First-principles data

When InAl₄N₂As₃ (R3m, #160) is calculated with vdW-DF3-opt2, the computed bandgap energy is 0.0 eV.
We ran DFT (LDA) on SiSSe (I-4m2) and found that its ΔE vs. Pmm2 order is 0.759 meV/atom.
When Y2Pd6In (P-3m1) is calculated with SevenNet-0 (machine-learned potential), the lowest zone-center optical phonon frequency (negative if imaginary) is 51.21 cm⁻¹.
We ran AM05 on Pd2Ge (P63/mmc) and found that its enthalpy of formation is -0.5 eV atom⁻¹.